First-principles data

aluminium selenide in Cc, #9 | r²SCAN | electron density of states mass: 0.25 m_e | effective density of conduction states at 300 K: 3.2e+18 per cm³ | distance to the next conduction band: 0.43 eV | hole mass: 1.4 m_e | hole density of states mass: 3.1 m_e | effective density of valence states at 300 K: 1.3e+20 per cm³
K2PbCl2F2 in I4/mmm, #139 | r²SCAN+rVV10 | electron density of states mass: 1.3 m_e | effective density of conduction states at 300 K: 3.6e+19 per cm³ | distance to the next conduction band: 0.00 eV | hole mass: 0.61 m_e | hole density of states mass: 1.6 m_e | effective density of valence states at 300 K: 5.3e+19 per cm³
C8H13ClN2O4Pd in P21/m | r²SCAN+rVV10 | electron density of states mass: 17 m_e | effective density of conduction states at 300 K: 1.8e+21 per cm³ | distance to the next conduction band: 0.00 eV | hole mass: 22 m_e | hole density of states mass: 16 m_e | effective density of valence states at 300 K: 1.6e+21 per cm³
BaGd2Si3O10 in P21/m, #11 | r²SCAN | electron density of states mass: 49 m_e | effective density of conduction states at 300 K: 8.6e+21 per cm³ | distance to the next conduction band of its spin: 0.00 eV | hole mass: 6.3 m_e | hole density of states mass: 10 m_e | effective density of valence states at 300 K: 8e+20 per cm³
Ba2CrHfO6 in I4/mmm, #139 | r²SCAN+U | electron density of states mass: 1.6 m_e | effective density of conduction states at 300 K: 5.1e+19 per cm³ | distance to the next conduction band of its spin: 1.51 eV | hole mass: 3.0 m_e | hole density of states mass: 4.6 m_e | effective density of valence states at 300 K: 2.5e+20 per cm³
TlMnVS3 in Cmcm, #63 | r²SCAN | electron density of states mass: 3.4 m_e | effective density of conduction states at 300 K: 1.6e+20 per cm³ | distance to the next conduction band of its spin: 0.20 eV | hole mass: 1.9 m_e | hole density of states mass: 3.5 m_e | effective density of valence states at 300 K: 1.6e+20 per cm³
KNbO(P2O7) in P21/c | r²SCAN | electron density of states mass: 9.9 m_e | effective density of conduction states at 300 K: 7.8e+20 per cm³ | distance to the next conduction band: 0.00 eV | hole mass: 17 m_e | hole density of states mass: 16 m_e | effective density of valence states at 300 K: 1.6e+21 per cm³
NiSi64 in P-43m, #215 | r²SCAN | electron density of states mass: 0.34 m_e | effective density of conduction states at 300 K: 4.9e+18 per cm³ | distance to the next conduction band: 0.24 eV | hole mass: 0.43 m_e | hole density of states mass: 2.0 m_e | effective density of valence states at 300 K: 7.3e+19 per cm³
Y2P4O13 in C2221 | r²SCAN | electron density of states mass: 0.56 m_e | effective density of conduction states at 300 K: 1.1e+19 per cm³ | distance to the next conduction band: 0.51 eV | hole mass: 4.8 m_e | hole density of states mass: 6.4 m_e | effective density of valence states at 300 K: 4e+20 per cm³
Cs3Mg2Cl7 in I4/mmm, #139 | r²SCAN+rVV10 | electron density of states mass: 0.45 m_e | effective density of conduction states at 300 K: 7.7e+18 per cm³ | distance to the next conduction band: 0.64 eV | hole mass: 5.3 m_e | hole density of states mass: 15 m_e | effective density of valence states at 300 K: 1.4e+21 per cm³
Ba2VO4 in P21/c, #14 | r²SCAN+U | electron density of states mass: 11 m_e | effective density of conduction states at 300 K: 9e+20 per cm³ | distance to the next conduction band of its spin: 0.00 eV | hole mass: 19 m_e | hole density of states mass: 16 m_e | effective density of valence states at 300 K: 1.5e+21 per cm³
Tl2Pa2Se5 in Cmce, #64 | r²SCAN+rVV10 | electron density of states mass: 3.4 m_e | effective density of conduction states at 300 K: 1.6e+20 per cm³ | distance to the next conduction band of its spin: 0.03 eV | hole mass: 16 m_e | hole density of states mass: 8.2 m_e | effective density of valence states at 300 K: 5.9e+20 per cm³